Calculations on Cu2InGaO4 [P-6m2] (2 + 2 superlattice) with LDA yield a mean electron effective mass of 0.51 m_e.
Calculations on aluminum arsenide (AlAs) with GGA-PBE yield a mean electron effective mass of 0.32 m_e. In the lab, it shows an electron mass of 0.71 m_e (zinc blende, density-of-states).
With GGA-PBEsol, we obtain for SnGeSi4 [I-4m2] (1 + 1 superlattice) a transverse speed of sound in a polycrystal of 3.671 km/s and an elastic Debye temperature of 428.6 K.
Calculations on ZrSnSe2S2 [Cmmm] (3 + 3 superlattice) with GGA-PBEsol yield a density of states within about 0.4 eV of the Fermi level of 0.218 states/eV per atom.